Computed values

We ran DFT-r2SCAN on Pd5Au2 intermetallic in C2/m, No. 12 and found that its ΔH_f is -0.1 eV/atom.
When MoSn2 in P6222 is calculated with DFT-r2SCAN, the ΔH_f is 0.1 eV/atom.
When ytterbium dodecaboride in Fm-3m, No. 225 is calculated with DFT-r2SCAN, the ΔH_f is -0.2 eV/atom.
We ran DFT-r2SCAN on Hg2SnSiAs4 in I-4, No. 82 and found that its ΔH_f is 0.0 eV/atom.
We ran DFT-r2SCAN on Ag7Te2Br3 in Cmc21, No. 36 and found that its ΔH_f is -0.3 eV/atom.
When the lead praseodymium selenide PbPr2Se4 in I-42d, No. 122 is calculated with r2SCAN+rVV10, the ΔH_f is -1.8 eV/atom.
When MgGaF5 in P1 is calculated with r2SCAN0, the ΔH_f is -3.4 eV/atom.
We ran DFT-r2SCAN on the barium copper oxide BaCu2O2 in I41/amd, No. 141 and found that its ΔH_f is -1.5 eV/atom.
When Sr2ThO4 in Pbam is calculated with DFT-r2SCAN, the ΔH_f is -3.5 eV/atom.
We ran B3LYP on Si2Se in Cmcm, No. 63 and found that its ΔH_f is -0.2 eV/atom.
We ran DFT-r2SCAN on niobium indium carbide MAX phase and found that its ΔH_f is -0.5 eV/atom.
We ran r2SCAN+rVV10 on the lanthanum carbide LaC in I4/mmm, No. 139 and found that its ΔH_f is 0.2 eV/atom.
We ran DFT-r2SCAN on BaTa2O6 in Cmcm and found that its ΔH_f is -3.3 eV/atom.
We ran DFT-r2SCAN on moncheite (platinum ditelluride) (ISPIN = 1) and found that its ΔH_f is -0.4 eV/atom. In experiments on PtTe2 (P-3m1), the formation enthalpy is -14 kcal/mol (298 K).
When Ag2ZnSiTe4 in I-4, No. 82 is calculated with DFT-r2SCAN, the ΔH_f is -0.2 eV/atom.
We ran DFT-r2SCAN on C11b HfPd2 and found that its ΔH_f is -0.8 eV/atom.
When GaAl3P4 in P-43m is calculated with DFT-r2SCAN, the ΔH_f is -0.7 eV/atom.
When strontium tetraborate in Pmn21, No. 31 is calculated with r2SCAN+rVV10, the ΔH_f is -2.9 eV/atom. Experimentally, it has a formation enthalpy of -3332.6 kJ/mol, or -2.8783 eV/atom (orthorhombic, 298 K).
We ran DFT-r2SCAN on La2Al17 intermetallic in R-3m, No. 166 and found that its ΔH_f is -0.2 eV/atom.
When the indium gallium oxide In3GaO6 in Ia-3, No. 206 (ISPIN = 1) is calculated with DFT-r2SCAN, the ΔH_f is -1.9 eV/atom.
When the tantalum aluminum germanide TaAlGe in Fdd2, No. 43 is calculated with DFT-r2SCAN, the ΔH_f is -0.3 eV/atom.
When the scandium hafnium oxide Sc3HfO in Pm-3m, No. 221 is calculated with DFT-PBEsol, the ΔH_f is -1.1 eV/atom.
When Ta3Te4Se2 in C2/m, No. 12 is calculated with r2SCAN+rVV10, the ΔH_f is -0.6 eV/atom.
We ran DFT-r2SCAN on lead hydroxide iodide in Pnma, No. 62 and found that its ΔH_f is -1.1 eV/atom.